First-principles data

Ca₉Sc₂O₁₂(111) slab (C2/m) / r²SCAN (remark: may be polar) / γ_surf: 1.21 J/m^2
Al₂O₃(001) slab (P2₁/c) / r²SCAN / γ_surf: 1.61 J/m^2 [expt.: Al2O3 (phase not stated): mean surface energy = 0.905 J/m² (face)]
CaLa3Ga4 (Pmmn), (001) surface / r2SCAN+rVV10 / γ_surf: 0.62 J/m^2
RbBe₂(BO₃)F₂(101̄7) slab (R32) / r²SCAN / γ_surf: 0.55 J/m^2
HfW₇N₁₂(0001) slab (P3̄1m) / r²SCAN / γ_surf: 2.13 J/m^2
Cs₂PbS₃(111̄) slab (C2/m) / r²SCAN / γ_surf: 0.14 J/m^2
Ta₄MnAl₇(112̄6) slab (R3̄m) / r²SCAN / γ_surf: 2.04 J/m^2
CoAg₆Al₂(001) slab (I4/mmm) / r²SCAN / γ_surf: 0.96 J/m^2
Fe3C-type Pt₃Si(010) slab / r²SCAN / γ_surf: 1.66 J/m^2
La₃Cu₃Sn₂Se₂(111) slab (I2₁3) / r²SCAN (remark: may be polar) / γ_surf: 0.92 J/m^2
Fe2Cr3O12 (P21/c), (11-1) surface / r2SCAN+U+rVV10 / γ_surf: 0.58 J/m^2
LiAlTe₂(001) slab (P4̄m2) / r2SCAN+rVV10 / γ_surf: 0.45 J/m^2
Tb2CdS4 (Fd-3m), (311) surface / r²SCAN / γ_surf: 0.74 J/m^2
SrLaMgTaO6 (Pc), (001) surface / r²SCAN / γ_surf: 1.40 J/m^2
Pt₉Ge₂As₆(331) slab (Fm3̄m) / r2SCAN+rVV10 / γ_surf: 1.11 J/m^2
Ta₃Co₂PtAu(100) slab (Cmmm) / r²SCAN / γ_surf: 2.10 J/m^2